With DFT (r2SCAN), we obtain for Sc17HfZr7Al15C32 (space group Cm) a D_calc of 4.40 g/cm3, an E_hull (compound itself excluded from the hull) of 34 meV atom⁻¹, a cohesive energy per atom of 6.38 eV atom⁻¹ and a DOS at E_F of 0.11 per eV per atom.